First-principles data

formula; space group; case; method; remark; result
C3H10CaCl2N2O4; P-1; conduction electrons; r²SCAN with spin–orbit coupling; The electrons are so heavy that they may hop rather than move in bands, which the calculation assumes; "max. power factor/τ (T = 300 K) 4.2 ×10¹⁰ W/(m K² s); max. power factor/τ (T = 600 K) 5.3 ×10¹⁰ W/(m K² s); max. power factor/τ (T = 900 K) 6.0 ×10¹⁰ W/(m K² s)"
Ga2Se2Te; I4_1md; conduction electrons; HSE06 with spin–orbit coupling; -; "300 K Seebeck coefficient when doped to 1e+18 carriers per cubic centimeter -491 uV/K; 300 K Seebeck coefficient when doped to 1e+19 carriers per cubic centimeter -296 uV/K; 300 K Seebeck coefficient when doped to 1e+20 carriers per cubic centimeter -129 uV/K; 300 K Seebeck coefficient when doped to 1e+21 carriers per cubic centimeter -42 uV/K"
GeMgSr; Pnma; -; r²SCAN; -; "root-mean-square displacement of Sr along one axis at 0 K 0.045 Å; root-mean-square displacement of Mg along one axis at 0 K 0.061 Å; root-mean-square displacement of Ge along one axis at 0 K 0.045 Å"
C7H5CuN3O2; Pnma; -; r²SCAN+rVV10; without LO-TO splitting; highest optical phonon frequency at Γ 3209 cm-1
Ca2O6ScV; P2_1/c; -; r²SCAN; -; "vibrational contribution to the free energy at 50 K 63 meV atom⁻¹; vibrational contribution to the free energy at 100 K 62 meV atom⁻¹; vibrational contribution to the free energy at 200 K 54 meV atom⁻¹; vibrational contribution to the free energy at 298 K 38 meV atom⁻¹; vibrational contribution to the free energy at 600 K -48 meV atom⁻¹; vibrational contribution to the free energy at 1000 K -217 meV atom⁻¹"
Pb3Th; Pm-3m; -; r²SCAN; without LO-TO splitting; highest optical phonon frequency at Γ 103 cm-1
AgPSe2; P212121; -; r²SCAN+rVV10 and r²SCAN; -; "stiffness coefficient c44 11.7 GPa; stiffness coefficient c55 9.6 GPa; stiffness coefficient c66 7.1 GPa"
ordered Cd0.25Zn0.75O; P3m1; T = 300 K; r²SCAN; -; "median heat-carrier speed in the most thermally conductive direction 1.8 km/s; median phonon scattering time for heat-carrying modes in the direction of best heat conduction 14 ps"
half-Heusler TaCoSn; F-43m; -; r²SCAN; without LO-TO splitting; highest optical phonon frequency at Γ 261 cm-1
gamma-In2Se3; -; -; r²SCAN+rVV10; -; "avg. on-site spring constant k of In 131 N/m; avg. on-site spring constant k of Se 110 N/m"
As2SiTe4; R-3m; -; r²SCAN+rVV10; -; mean atomic volume 26.8 A^3/atom
BaLa2MnSe5; I4/mcm; T = 600 K; r²SCAN+rVV10; -; "a-axis κph within one 100 nm crystallite 0.54 W m-1 K-1; lattice thermal conductivity κL of an individual 100 nm crystallite along the b axis 0.54 W m-1 K-1; lattice thermal conductivity along the c axis within a single 100 nm grain 0.46 W m-1 K-1"
Ag2CdS2Se2Si; C2; conduction electrons; r²SCAN with spin–orbit coupling; -; "300 K Seebeck coefficient when doped to 1e+18 carriers per cubic centimeter -273 uV/K; 300 K Seebeck coefficient when doped to 1e+19 carriers per cubic centimeter -107 uV/K; 300 K Seebeck coefficient when doped to 1e+20 carriers per cubic centimeter -29 uV/K"
olivine-type GeNaO4Tb; -; -; r²SCAN; -; "frequency of the strongest IR mode 647 cm-1; intensity of the strongest IR band 561 km/mol; ΣI_IR 4018 km/mol; highest LO frequency of the IR-active modes 854 cm-1"
Fe2O3; Pna2_1; T = 600 K; r²SCAN+U; -; "third-order force as a percentage of the second-order force for classical thermal displacements 23; percent 4-phonon contribution to τ⁻¹ of heat-carrying phonons 27; tunnelling contribution as a percentage of thermal conductivity 45"
Y2CoMnO6; P21/c; at 300 K; r²SCAN+U; -; "50% quantile of the κL-weighted phonon frequency distribution 69 cm-1; 90% quantile of the κL-weighted phonon frequency distribution 210 cm-1"